r²SCAN run on Ru7Nb (space group No. 35) finished: volume = 14 Å³/atom
GFN1-xTB (tight binding) run on In5GaP5As (space group P3m1), -2% biaxial strain in the (11-20) plane finished: energy relative to the unstrained cell = 7.073 meV/atom, mean in-plane stress, positive in tension = -2.203 GPa
HSE06 run on Zn2Li2RbCsO4 (space group No. 21), +1% uniaxial strain along [001] finished: calculated band gap = 4.0 eV
LDA run on Zn2Mg3Te5 (space group No. 119) (remark: doubtful: it includes the strain energy of another functional's geometry) finished: energy of formation = -0.6 eV/atom
r2SCAN+rVV10 run on AuAs (space group P4/nmm), on the lattice of InAs finished: lowest optical phonon at the zone centre (negative if imaginary) = -58.66 cm⁻¹
OFR2 run on Y3Ca (space group No. 187) finished: density of states within about 0.2 eV of the Fermi level = 1.825 states/eV per atom, mean Fermi velocity = 1.444 10⁵ m/s
SevenNet-l3i5 (machine-learned potential) run on Nb2TiSiC4 (space group P3m1), +2.4% uniaxial strain along [11-20] finished: energy relative to the unstrained cell = 2.707 meV/atom, uniaxial stress, positive in tension = 2.550 GPa
vdW-DF3-opt2 run on Ga3NiCo2 (space group No. 123) finished: density of states within about 0.4 eV of the Fermi level = 0.531 states/eV per atom